Relaxed structures from a DFT study of a free-standing 2.11 nm diameter [100] nanowire of CoAl (Pm-3m); 88 atoms per repeat

They can include metastable forms, forms that only their symmetry keeps from distorting, and reference structures, such as a clean host or a free molecule. Many lattices were held, and may come from another functional.

A wire (44 Al and 44 Co atoms), relaxed in PBEsol:
88
Lattice="2.8232 0 0 0 31.6 0 0 -15.8 27.3664" pbc="T F F"
Co 0 5.201 3.982
Co 0 7.9 3.968
Co 0 10.599 3.982
Al 1.412 3.652 5.175
Al 1.412 12.148 5.175
Al 1.412 6.526 5.287
Al 1.412 9.274 5.288
Co 0 2.364 6.665
Co 0 5.11 6.68
Co 0 7.9 6.734
Co 0 10.69 6.68
Co 0 13.436 6.665
Al 1.412 0.811 7.875
Al 1.412 14.989 7.875
Al 1.412 3.678 8.046
Al 1.412 12.122 8.046
Al 1.412 6.484 8.084
Al 1.412 9.316 8.084
Co 0 -0.413 9.417
Co 0 2.273 9.448
Co 0 13.527 9.447
Co 0 16.213 9.417
Co 0 5.081 9.481
Co 0 7.9 9.497
Co 0 10.719 9.481
Al 1.412 -1.812 10.652
Al 1.412 17.611 10.652
Al 1.412 0.88 10.846
Al 1.412 14.92 10.846
Al 1.412 3.658 10.86
Al 1.412 6.485 10.882
Al 1.412 9.315 10.882
Al 1.412 12.142 10.86
Co 0 -0.633 12.261
Co 0 2.249 12.283
Co 0 5.073 12.281
Co 0 7.9 12.287
Co 0 10.727 12.281
Co 0 13.551 12.283
Co 0 16.433 12.261
Al 1.412 -1.91 13.683
Al 1.412 0.831 13.683
Al 1.412 3.661 13.683
Al 1.412 6.483 13.683
Al 1.412 9.317 13.683
Al 1.412 12.139 13.683
Al 1.412 14.969 13.683
Al 1.412 17.71 13.683
Co 0 -0.633 15.105
Co 0 2.249 15.083
Co 0 5.073 15.085
Co 0 7.9 15.079
Co 0 10.727 15.085
Co 0 13.551 15.083
Co 0 16.433 15.105
Al 1.412 0.88 16.521
Al 1.412 3.658 16.507
Al 1.412 6.485 16.484
Al 1.412 9.315 16.484
Al 1.412 12.142 16.507
Al 1.412 14.92 16.521
Al 1.412 -1.812 16.715
Al 1.412 17.611 16.715
Co 0 -0.413 17.95
Co 0 2.273 17.919
Co 0 5.081 17.886
Co 0 7.9 17.87
Co 0 10.719 17.886
Co 0 13.527 17.919
Co 0 16.214 17.95
Al 1.412 3.678 19.32
Al 1.412 6.484 19.282
Al 1.412 9.316 19.282
Al 1.412 12.122 19.32
Al 1.412 0.811 19.491
Al 1.412 14.989 19.491
Co 0 7.9 20.633
Co 0 2.364 20.702
Co 0 5.11 20.687
Co 0 10.69 20.687
Co 0 13.436 20.701
Al 1.412 6.526 22.079
Al 1.412 9.274 22.079
Al 1.412 3.652 22.191
Al 1.412 12.148 22.191
Co 0 5.201 23.384
Co 0 7.9 23.399
Co 0 10.599 23.384

A wire (44 Al and 44 Co atoms, net moment 9.5 μB), relaxed in PBEsol:
88
Lattice="2.8232 0 0 0 31.6 0 0 -15.8 27.3664" pbc="T F F"
Co 0 5.353 3.833
Co 0 7.9 3.846
Co 0 10.447 3.833
Al 1.412 3.739 5.144
Al 1.412 12.061 5.144
Al 1.412 6.544 5.309
Al 1.412 9.257 5.309
Co 0 2.414 6.626
Co 0 13.386 6.626
Co 0 5.134 6.685
Co 0 7.9 6.748
Co 0 10.666 6.685
Al 1.412 0.847 7.853
Al 1.412 14.953 7.853
Al 1.412 3.689 8.044
Al 1.412 12.111 8.044
Al 1.412 6.489 8.107
Al 1.412 9.311 8.107
Co 0 -0.398 9.396
Co 0 2.279 9.442
Co 0 13.521 9.442
Co 0 16.198 9.396
Co 0 5.081 9.495
Co 0 7.9 9.516
Co 0 10.719 9.495
Al 1.412 -1.803 10.633
Al 1.412 17.603 10.634
Al 1.412 0.879 10.84
Al 1.412 14.921 10.84
Al 1.412 3.655 10.864
Al 1.412 6.482 10.894
Al 1.412 9.318 10.895
Al 1.412 12.145 10.864
Co 0 -0.638 12.254
Co 0 2.242 12.283
Co 0 5.067 12.288
Co 0 7.9 12.295
Co 0 10.733 12.288
Co 0 13.558 12.283
Co 0 16.438 12.254
Al 1.412 -1.912 13.683
Al 1.412 0.821 13.683
Al 1.412 3.652 13.683
Al 1.412 6.48 13.683
Al 1.412 9.32 13.683
Al 1.412 12.148 13.683
Al 1.412 14.979 13.683
Al 1.412 17.712 13.683
Co 0 -0.638 15.112
Co 0 2.242 15.083
Co 0 5.067 15.079
Co 0 7.9 15.071
Co 0 10.733 15.079
Co 0 13.558 15.084
Co 0 16.438 15.113
Al 1.412 0.879 16.527
Al 1.412 3.655 16.502
Al 1.412 6.482 16.472
Al 1.412 9.318 16.472
Al 1.412 12.145 16.502
Al 1.412 14.921 16.527
Al 1.412 -1.803 16.733
Al 1.412 17.603 16.733
Co 0 7.9 17.85
Co 0 2.279 17.925
Co 0 5.081 17.871
Co 0 10.719 17.871
Co 0 13.521 17.925
Co 0 -0.398 17.971
Co 0 16.198 17.971
Al 1.412 3.689 19.322
Al 1.412 6.489 19.26
Al 1.412 9.311 19.26
Al 1.412 12.111 19.322
Al 1.412 0.847 19.514
Al 1.412 14.953 19.514
Co 0 7.9 20.619
Co 0 2.414 20.741
Co 0 5.134 20.681
Co 0 10.666 20.681
Co 0 13.386 20.741
Al 1.412 6.543 22.058
Al 1.412 9.256 22.058
Al 1.412 3.739 22.223
Al 1.412 12.061 22.223
Co 0 5.353 23.533
Co 0 7.9 23.52
Co 0 10.447 23.533
